First-principles data

r2SCAN+rVV10 run on ZnIn2Se2S2 in P1, triclinic finished: r.m.s. amplitude of vibration of selenium parallel to the a axis at 298 K = 0.112 Å, rms displacement u_rms of Se along [010] at T = 298 K = 0.108 Å, root mean square atomic displacement (Se, ∥ c, 298 K) = 0.110 Å, r.m.s. amplitude of vibration of sulfur parallel to the a axis at 298 K = 0.110 Å, rms displacement u_rms of S along [010] at T = 298 K = 0.112 Å, root mean square atomic displacement (S, ∥ c, 298 K) = 0.109 Å
r2SCAN + spin-orbit coupling run on NH4FeBP2O8(OH) in P21/c, monoclinic finished: mL(Fe) with the spin axis along [1 0 −0.80] = 0.013 μB, μ_orb of Fe (spins ∥ b) = 0.014 μB
r²SCAN run on V2IrSi in Immm, orthorhombic, Ir-193 Moessbauer spectrometry finished: electric quadrupole splitting at the iridium nucleus = 5.68 mm/s, electric field gradient Vzz at Ir = 36.4 ×10²¹ V/m², ηQ(Ir) = 0.26
GW (G0W0 from HSE06) run on PtSiSb in Pbca, orthorhombic finished: calculated Eg (with SOC) = 0.34 eV
r²SCAN run on Ti3Rh2Pt in P4/mmm finished: highest magnon speed = 7.5 km s⁻¹
r2SCAN + spin-orbit coupling run on CrFeNi2 in I-4m2, tetragonal finished: magnetic anisotropy energy density = -0.67 MJ/m³, magnetocrystalline anisotropy energy = -0.096 meV per magnetic atom
r2SCAN with HSE06 band edges run on YAM (YAM), V_{Y}, site 4e at 0.41 0.63 0.06 finished: number of unpaired electrons in the +3 charge state = 2
HSE06 run on K6Na3GaSb4 in P63/mmc, hexagonal, C_{Sb}, site 6h at 0.48 0.96 0.25 finished: ε(2+/+) − Ev = 0.36 eV, Ec − ε(2+/+) = 1.02 eV, ε(+/0) − Ev = 0.57 eV, Ec − ε(+/0) = 0.81 eV, ε(0/−) − Ev = 1.13 eV, Ec − ε(0/−) = 0.24 eV
r2SCAN with HSE06 band edges run on MgB9N in R-3m, rhombohedral, O_{N}, in the growth that favours it most (remark: further charges may be stable) finished: defect formation energy ΔHD,q (q = +1, EF = EV) = -0.70 eV, defect formation energy ΔHD,q (q = 0, EF = EV) = 1.64 eV
r²SCAN run on GaPO3S in P1, triclinic finished: root-mean-square displacement of Ga along one axis at 0 K = 0.043 Å, root-mean-square displacement of P along one axis at 0 K = 0.044 Å, root-mean-square displacement of O along one axis at 0 K = 0.061 Å, root-mean-square displacement of S along one axis at 0 K = 0.060 Å
r²SCAN run on Sm7Rh3 in P63mc, hexagonal finished: formation energy = -0.57 eV/atom
r²SCAN run on Zr6Os7Ga16 in Fm-3m, cubic, Os-189 Moessbauer spectrometry finished: average isomer shift relative to a ¹⁸⁹Ir source = 0.18 mm/s
G0W0 from r2SCAN run on KAg2SbS4 in I-42m, on the r2SCAN+rVV10 structure finished: calculated energy band gap = 1.58 eV
r2SCAN with HSE06 band edges run on Ba3In2O6 in I4/mmm, tetragonal, Mg_{In}, in the growth that favours it most finished: formation energy (EF = Eg/2) = 0.63 eV
r2SCAN+rVV10 with HSE06 band edges run on 1L Bi2Te3/W(100) interface (remark: the sheet didn't stay whole; this method failed a lab check: a barrier's change between two contacts, against spectra) finished: n-type Schottky barrier = -0.859 eV, p-type Schottky barrier = 1.297 eV
r2SCAN + spin-orbit coupling run on G-lanthanum disilicate, hole carriers (remark: The holes are so heavy that they may hop rather than move in bands, which the calculation assumes) finished: peak thermoelectric power factor per relaxation time at 300 K = 7.6 ×10¹⁰ W/(m K² s), peak thermoelectric power factor per relaxation time at 600 K = 7.7 ×10¹⁰ W/(m K² s)
r²SCAN run on SrAu4Zn2 in I4/mmm, tetragonal finished: electric field gradient Vzz at Au = 14.9 ×10²¹ V/m², ηQ(Au) = 0.14
r²SCAN run on Ca8Pt2Au in Cm, monoclinic finished: electric field gradient Vzz at Pt = -14.4 ×10²¹ V/m², ηQ(Pt) = 0.20, electric field gradient Vzz at Au = -9.15 ×10²¹ V/m², ηQ(Au) = 0.98, modulus of the gold nuclear quadrupole coupling e²Qq/h = 121 MHz, highest nuclear quadrupole resonance frequency of gold = 69.5 MHz
r2SCAN+rVV10 run on RbBaHgBr5 in C2/c finished: electric field gradient Vzz at Hg = -8.22 ×10²¹ V/m², ηQ(Hg) = 0.62, modulus of the mercury nuclear quadrupole coupling e²Qq/h = 76.9 MHz, highest nuclear quadrupole resonance frequency of mercury = 40.8 MHz
r2SCAN + spin-orbit coupling run on CdFe2O4 spinel ferrite finished: magnetic anisotropy energy density = 0.21 MJ/m³, magnetocrystalline anisotropy energy = 0.055 meV per magnetic atom
r²SCAN run on Cu3Si in Pmmn, neutral Si vacancy, Si-rich (remark: ends as Cu on Si's site, 4.5 Å from a vacancy of Cu) finished: defect formation energy = 0.88 eV
r2SCAN + spin-orbit coupling run on Ta6Fe5Ru in Cmmm finished: magnetic anisotropy energy density = 0.14 MJ/m³, magnetocrystalline anisotropy energy = 0.031 meV per magnetic atom
r2SCAN+rVV10 with HSE06 band edges run on Sn3F8 in P21/c, S on F's site, site 4e at 0.31 0.04 0.14, in the growth that favours it most finished: defect formation energy ΔHD,q (q = +3, EF = EV) = -1.58 eV, defect formation energy ΔHD,q (q = +2, EF = EV) = -1.19 eV, defect formation energy ΔHD,q (q = +1, EF = EV) = -0.21 eV
r2SCAN+U shifted to the HSE06 gap run on KUCl4 in C2/c, monoclinic finished: direct absorption coefficient at 589 nm = 3.0 per μm